3C-silicon carbide, Co_Si, total spin moment of 3 μB in the 0 charge state and 4 μB in the -1 charge state, with a metastable structure in the 0 charge state
functional: r2SCAN meta-GGA
remark: a lower electronic state was found; the spin is unsure; such values missed their lab check
Franck–Condon shift dFC in charge state 0, from the geometry of charge state -1: 0.27 eV
Huang–Rhys factor for lattice relaxation after the charge-state change -1 → 0, evaluated in charge state 0: 4.7
energy of the effective phonon mode at charge 0, 1D configuration coordinate for the 0/-1 transition: 47 meV
Franck–Condon shift dFC in charge state -1, from the geometry of charge state 0: 0.37 eV
Huang–Rhys factor for lattice relaxation after the charge-state change 0 → -1, evaluated in charge state -1: 6.3
energy of the effective phonon mode at charge -1, 1D configuration coordinate for the 0/-1 transition: 51 meV

Ir adatom on bare ZrN(100)
functional: r²SCAN+rVV10
remark: the program warned about an electronic state
d_min(adatom–N) at the lowest-energy adsorption site: 2.02 Å
elevation above the unadsorbed surface's outermost atom at the energetically lowest site: 1.72 Å
Bader charge at the preferred adsorption site: -1.02 e
magnitude of the Hirshfeld atomic spin population N↑ − N↓ of the adatom at the minimum-energy site: 0.93 Bohr magnetons

hafnon (hafnium silicate), Y_Hf-Hᵢ complex, charge -1, spin 1/2, about C1 symmetry, nucleus: O with 1 Si at 1.62 Å, 1 Hf at 2.14 Å and 1 Y at 2.25 Å, 1.99 Å from the atom with the most spin
functional: DD-PBE0 on HSE06 geometries
remark: this charge is never the stable one
a_iso(¹⁷O): -56.9 MHz
¹⁷O dipolar hyperfine coupling T (A∥ = a_iso + 2T): -12.4 MHz
¹⁷O CQ: -2.88 MHz
local spin population from Voronoi analysis: 0.070 electrons

surface reaction HCOOH_ads → COOH_ads + H_ads on Ir(111) with 7.8 × 10¹⁴ cm⁻² of preadsorbed CO, A = 1.03 nm²
functional: r²SCAN+rVV10//rev-vdW-DF2
remark: the same calculation in rev-vdW-DF2 missed its lab check on clean surfaces' barriers; the layer rearranges into a higher form than its reference, and a lower one may exist; any barrier to entering the layer is left out; the saddle is mainly another motion than the bond's breaking
apparent activation barrier, referenced to the gas-phase reactant: -0.03 eV

surface step Ru(acac)3* → Ru(acac)2* + acac* on a slab of Ru(0001) carrying 5.7 preadsorbed NH per nm², 1.59 nm² cell, acac: acetylacetonate
functional: r²SCAN+rVV10//rev-vdW-DF2
remark: the same calculation in rev-vdW-DF2 missed its lab check on clean surfaces' barriers; the barrier may be far too high, as the path may not begin at the reactant's lowest pose; DFT didn't follow the whole path
activation energy (Ea) relative to the adsorbed reactant state: 0.89 eV

amorphous oxide of In and Ga in the atomic ratio 1:2, Ga atom (with a share of the trapped electrons; neighbours O at 1.84 and 2.07 Å; nearest metal In at 2.75 Å; 0.8 Å from the defect) at an O vacancy with one H 2.7 Å away (charge -1; as H on metal; the missing O was bonded to 1 In and 2 Ga; the metals nearest to the vacant site are Ga at 0.8 Å, In at 2.3 Å, Ga at 2.8 Å, Ga at 3.2 Å and Ga at 3.5 Å)
functional: LAK ΔSCF on r²SCAN geometries
remark: not checked against measurements; a learned potential made the glass; metals trap two of the electrons, and in HSE06 such forms are almost never as stable as charge +1; without the cell's charged background, about 0.2 eV higher per unit of positive charge
ΔEB(Ga 2p) with respect to the pristine-film Ga average: -0.27 eV

H-decorated •Si≡Si_3 center in the near-interface region of a HfSiO₄/Si(001) stack, in the silicon layer, 0.6 Å away from interface 2 with HfSiO₄, bottom (001) face
functional: r2SCAN meta-GGA
remark: one site in one model; a lower structure may be missing; the same calculation in HSE06 missed its lab check
ΔE_pass (molecular H₂ reference, EF at Si midgap, negative if exothermic): -1.13 eV

amorphous In-Ga-Zn oxide (In:Ga:Zn = 1:3:6), O atom (bonded to 1 Ga and 2 Zn; 2.71 Å from the defect) at an O vacancy with one H 3.6 Å away (charge -1; as H on metal; the missing O was bonded to 4 Zn; the metals nearest to the vacant site are Zn at 1.6 Å, In at 1.6 Å, Zn at 1.9 Å, Zn at 3.3 Å and Zn at 3.5 Å)
functional: r2SCAN meta-GGA
remark: such values missed their lab check; a learned potential made the glass; metals trap two of the electrons, and in HSE06 such forms are almost never as stable as charge +1
¹⁷O quadrupole coupling constant (C_Q): 4.34 MHz
quadrupole asymmetry parameter η: 0.10

titanium disilicide (space group #63), iridium diffusing by the vacancy mechanism, replacing silicon, paired with a silicon vacancy, axes a < c < b, rich limits from the pure elements or spontaneous vacancy formation, competing compounds not considered
functional: optB86b-vdW on r²SCAN geometries
remark: the same calculation in r2SCAN missed its lab check; diffusion in real samples may be far faster
Ti-rich activation energy for diffusion via equilibrium vacancies: 1.32 eV
Si-rich activation energy for diffusion via equilibrium vacancies: 2.16 eV

surface reaction HCOOH_ads → CHOH_ads + O_ads on Rh(211) with 2.8 × 10¹⁴ cm⁻² of preadsorbed CH₂CHCH₂, A = 1.07 nm²
functional: RPBE//rev-vdW-DF2
remark: the layer rearranges into a higher form than its reference, and a lower one may exist; the barrier may be too high, as the path starts above the reactants' lowest state
reverse activation energy relative to the separately adsorbed products: 0.93 eV

OH-terminated bixbyite In₂O₃(111) with a bridging OH density of 3.4 nm⁻², surface In atom (bonded to 5 O; 1.4 Å below the adsorbate-free surface's top heavy atom) beside reacted HCl (split into Cl (on In) and H (on O)), coverage = 0.56/nm2
functional: PBEsol ΔSCF on r²SCAN+rVV10 geometries
remark: its lab check passed, but had no case like this; its calibration, in a metal, may not carry over; other products may be lower
In 3d5/2 binding energy (referenced to the vacuum level of the adsorbate-free surface, calibrated to one measured line): 448.51 eV

NH₂/NH₃-terminated GaN(0001) (3:1, one ligand on every top Ga) after NH₂-to-Cl exchange at 5.7 sites/nm², reaction NH2(surface) + 1/2 Cl2(g) → Cl(surface) + 1/2 N2(g) + H2(g), cell area 1.05 nm²
functional: HSE06//r²SCAN+rVV10
remark: not checked against measurements; the polar slab has an unscreened field
cumulative average reaction energy up to this coverage, starting from zero: -0.85 eV